Computed values

formula & symmetry & case & theory & remark & result \\
\hline
antifluorite Mg2Ge & Fm-3m & interstitial Mg & HSE06 & further charges may be stable & double donor level (2+/1+) above E$_v$ 0.48 eV; double donor level (2+/1+) below E$_c$ 0.04 eV; donor level (1+/0) above E$_v$ 0.51 eV; donor level (1+/0) below E$_c$ 0.00 eV \\
Mg3 O6 W1 & R$\bar{3}$, No. 148 & Cl$_{O}$, Wyckoff position 18f (0.02, 0.2, 0.4) & r2SCAN with HSE06 band edges & further charges may be stable & donor level (1+/0) above E$_v$ 3.64 eV; donor level (1+/0) below E$_c$ 1.17 eV \\